Computed values

compound, symmetry, system, method, result
IrCo (001), I4₁/amd, 3.7 Å thick, PBEsol+SOC, work function 5.31 eV
V₃Mo (110), Fm3̄m, 4.2 Å thick, r2SCAN, theoretical bandgap 0.00 eV